compound; symmetry; theory; result
CrFeAl₁₂ intermetallic; Amm2; DFT-r2SCAN; "magnetic moment at the Cr site 1.12 μB; magnetic moment at the Fe site -0.70 μB"
NiAs-type magnesium telluride; -; r2SCAN+rVV10; "B/G 2.04; longitudinal acoustic velocity 4.21 km/s; shear-wave speed cs 2.29 km/s; average acoustic velocity 2.56 km/s; θD 257 K; theoretical minimum κL 0.56 W/m-K"